r²SCAN predicts that ScTaC in F-43m has a V/N of 15.3 Å³/atom.